First-principles data

| formula | system | method | remark | Zn 2p3/2 core-level binding energy (CLBE, from the surface's pre-adsorption vacuum level, aligned to one measured peak) [eV] |
|---|---|---|---|---|
| fluorinated wurtzite-phase ZnO(10-10) carrying 11.9 F/nm² | surface Zn atom (bonded to 2 F and O, and to Cl of the adsorbate; 1.3 Å below the adsorbate-free surface's top heavy atom) beside reacted HCl (split into Cl (on Zn) and H (on O)), coverage 0.75 × 10¹⁴ cm⁻² | r2SCAN ΔSCF on r2SCAN+rVV10 geometries | its lab check passed, but had no case like this; the surface is metastable, as it has a lower form; its calibration, in a metal, may not carry over; other products may be lower | 1028.86 |